Calculated properties

monoclinic Al₃Ga₃As₂Sb₄ (space group Pc, #7), (2+2) SL / PET-OMat-S (machine-learned potential) / bulk modulus: 50 GPa